Computed values

HSE06 gives an O vacancy with added NH near the interface of amorphous La2O3 on amorphous SiO2 (0.5 Å into the amorphous La2O3 from interface 1) (remark: one site in one model; a metastable level; the passivant doesn't stay bonded at the defect; includes a wider rearrangement of the stack; involves a charge at which the stack's own anions bond to each other; an unsure charge correction; its depth differs with its charge; this method missed its lab check) a transition level above valence band of amorphous La2O3 (+5/+4) of 1.81 eV.

r²SCAN predicts that V_O defect in the interface region of a-La2O3 on a-HfO2 (a-HfO2 side, 2.2 Å from interface 2, site with 4 Hf nearest neighbors) (remark: one site in one model; a metastable level in HSE06; the glass itself may hold the carrier; the same calculation in HSE06 missed its lab check) has a transition level above valence band of amorphous La2O3 (0/-1) of 3.32 eV and a transition level above valence band of amorphous La2O3 (-1/-2) of 3.37 eV.